DFT results

Q: What does rev-vdW-DF2 give for the CHCCH/Ru(10-11) adsorption system?
A: The smallest bond length between C of the adsorbate and Ru of the surface is 2.09 Å, the d_C–H of the adsorbed species is 1.10 Å and the longest intra-adsorbate C-C bond length is 1.41 Å.